Calculated properties

[r²SCAN] rhodium ruthenium oxide (Rh2RuO6) (P42/mnm, No. 136): d_NN(Ru–O) = 1.91 Å, d_NN(Rh–O) = 1.96 Å
[HSE06] K2AgCdCl5 (Cmc21): theoretical direct band gap = 3.67 eV, bandgap calculated with spin–orbit coupling (SOC) = 3.61 eV
[r2SCAN+U] cubic VCsF3: occupation n_5p per Cs atom = 5.9, Cs 5p-band center vs. VBM (occupied states) = -7.98 eV, occupation n_3d per V atom = 3.4, V 3d-band center vs. VBM (occupied states) = -0.64 eV, occupation n_2p per F atom = 5.7, F 2p-band center vs. VBM (occupied states) = -5.34 eV
[r2SCAN+U+rVV10] RbCaCoBr5 (C2/c): ΔE_f = -1.60 eV per atom
[r2SCAN+rVV10] C14H10Br2HgN4S2 (C2/c, No. 15): d_NN(C–H) = 1.08 Å, d_NN(C–N) = 1.32 Å, d_NN(C–S) = 1.76 Å, d_NN(Hg–N) = 2.49 Å, d_NN(Hg–Br) = 2.55 Å
[r2SCAN+U] CsCrPuO6 (Imma): Drude plasma frequency = 0.94 eV, Fermi velocity v_F (rms) = 3.06 ×10⁵ m/s, ρ_0λ product = 192 ×10⁻¹⁶ Ω m², lowest Drude plasma frequency = 0.11 eV, plasma frequency along the direction where it is highest = 1.62 eV, ρλ product along the best axis = 65.6 ×10⁻¹⁶ Ω m²
[r²SCAN] calcium palladium copper antimonide (Ca2Pd3CuSb4) (P-4m2, No. 115): optical reflectivity R at 450 nm = 38 %, optical reflectivity R at 550 nm = 26 %, optical reflectivity R at 633 nm = 51 %, optical reflectivity R at 650 nm = 54 %
[r2SCAN+rVV10] calcium bismuth arsenide (Ca4BiAs2) (I-42d, No. 122): ΔE_f = -1.21 eV per atom
[r²SCAN] copper cadmium vanadium oxide (CuCd2V2O8) (P-1, No. 2): ΔE_f = -1.94 eV per atom
[r²SCAN] SrAuZn2Ga (I4mm): mean atomic volume = 20.7 A^3/atom
[r2SCAN+SOC] SnSrGeO5 (C2/c, No. 15): spin-splitting energy ΔE (VB) = 0.00 meV, valence-band spin-splitting coefficient α = 0.00 eV Å, spin-splitting energy ΔE (CB) = 0.00 meV, spin-splitting strength α in the conduction band = 0.00 eV Å
[r2SCAN+U] spinel CrLiGeO4 (Imma, No. 74): maximum spin moment within an atomic sphere = 2.44 μ_B, mean spin splitting ⟨ΔE_s⟩ of the filled bands (topmost 1 eV) = 0.022 eV, mean spin-splitting energy over the first 1 eV of the unoccupied bands = 0.13 eV, E(best non-AM order) − E(best AM order) = -0.1 meV per magnetic atom